Calculated properties

[DFT-HSE06] TiAg [Pm-3m]: magnetic moment = 0.68 μB per atom